Task: estimate the r²SCAN result for an In atom (bonded to 6 O; 2.95 Å from the defect) at interstitial H (charge -1; as a hydroxyl; nearest metals In at 2.4 Å, In at 2.5 Å, In at 2.6 Å, Zn at 2.6 Å and In at 2.9 Å) in amorphous In-Zn oxide (In:Zn = 2:1) (remark: not checked against measurements; a learned potential made the glass; the structure isn't a minimum in HSE06; it may ionize in a larger cell; metals trap two of the electrons, and in HSE06 such forms are almost never as stable as charge +1; includes a lasting rearrangement of the glass; without the cell's charged background, about 0.2 eV higher per unit of positive charge; with the core hole its sign may differ).
Answer: initial-state In 1s core-level shift (CLS) from the mean In binding energy in the defect-free film -0.22 eV and initial-state indium 1s core-electron binding energy minus that of the same atom without the defect 0.21 eV

Q: What does r²SCAN give for an In atom (bonded to 7 O; 3.20 Å from the defect) at interstitial H (charge +1; as a hydroxyl; nearest metals In at 2.3 Å, In at 2.6 Å, In at 2.7 Å, In at 2.7 Å and Ga at 3.0 Å) in indium gallium oxide (amorphous, 2 In per 1 Ga) (remark: not checked against measurements; a learned potential made the glass; without the cell's charged background, about 0.2 eV higher per unit of positive charge; with the core hole its sign may differ)?
A: The initial-state In 1s core-level shift (CLS) from the mean In binding energy in the defect-free film is 0.07 eV and the initial-state indium 1s core-electron binding energy minus that of the same atom without the defect is 0.04 eV.

Q: What does r²SCAN give for an In atom (bonded to 5 O; 3.89 Å from the defect) at an O vacancy (charge +2; the missing O was bonded to 3 In; nearest metals In at 2.3 Å, In at 2.5 Å, In at 3.2 Å, In at 3.6 Å and In at 3.7 Å) in indium zinc oxide (amorphous, 5 In per 1 Zn) (remark: not checked against measurements; a learned potential made the glass; includes a lasting rearrangement of the glass; without the cell's charged background, about 0.2 eV higher per unit of positive charge; with the core hole its sign may differ)?
A: The initial-state In 1s core-level shift (CLS) from the mean In binding energy in the defect-free film is -0.12 eV and the initial-state indium 1s core-electron binding energy minus that of the same atom without the defect is -0.10 eV.